Crystal, Space group, Theory, Calculated change of the functional's gap to the α-NaFeO2-type form [eV], Change of volume to the α-NaFeO2-type form [%]
MgGeSb2, I-42d, the relaxation of a second structure type (r2SCAN), -0.68, -20.5
RbInO2, I-42d, the relaxation of a second structure type (r2SCAN+rVV10), 0.60, -18.4
ordered Sn0.5Ge0.5As, I-42d, the relaxation of a second structure type (r2SCAN), 0.00, -15.9